Simulation summary

Compound; Symmetry; Case; Theory; Remark; Result
monoclinic Sc₄SbBi₃; P2/c; -; r²SCAN; -; V/N 27 Å3/atom
AlGeS3; P-31m; -; M06-SX; -; "strong optical absorption onset E_onset at 10 μm⁻¹ 3.820 eV; reflectance at 589 nm 19.95 %; RI at 589 nm 2.615; extinction coefficient at 589 nm 0.000; RI at 193 nm 2.956; extinction coefficient at 193 nm 1.399"
tetragonal CaAgF₄(001); I4₁/a; 10.1 Å thick; PBEsol; -; γ_surf 0.3 J m-2
Ag3BiTe4; C2/m; neutral Ag-on-Te antisite (next to 5 Ag and 1 Bi), 24-atom cell; OFR2; -; DOS within ~0.4 eV of EF 0.429 states/eV per atom
orthorhombic MgSnPAs; I2₁2₁2₁; In_Sn center, 1 out of 8; PBEsol; -; "calculated largest energy gap near the Fermi level 0.855 eV; calculated occupied-unoccupied gap 0.000 eV"
monoclinic HfNb₂C₂; C2/m; substitutional vanadium impurity at the niobium site, 1 out of 14; HSE06; -; DOS within ~0.4 eV of EF 0.249 states/eV per atom
tetragonal Ta₄Ru(100); I4/m; 3.6 Å thick; mBEEF; doubtful: it includes the strain energy of another functional's geometry; γ_surf 2.9 J m-2
MgHg2S3; Cmc21; -; r²SCAN; -; Debye temperature from elastic wave velocities 194.7 K
C15 ScIr₂; Fd3̄m; Mg_Sc center, 1 out of 8; r²SCAN; -; DOS within ~0.4 eV of EF 0.745 states/eV per atom
orthorhombic Cu₂HgSnSe₂S₂; Fmm2; -; r²SCAN; -; ΔE_mix vs. I4̄2m Cu₂HgSnSe₄ and I4̄2m Cu₂HgSnS₄ 5.878 meV/atom
orthorhombic barium titanate; -; Mg_Ti center, 1 out of 8; r²SCAN; doubtful: the moment doesn't fit the electron count, so bands are partly filled on this k-mesh; "net μ_spin per cell 0.576 μ_B; largest local magnetic moment (spin contribution) 0.098 μ_B"
tetragonal Co₂AgCu; I4/mmm; -; EAM (force field); doubtful: it relaxed to a cell whose proportions differ from the given one's by over 8%; V/N 13 Å3/atom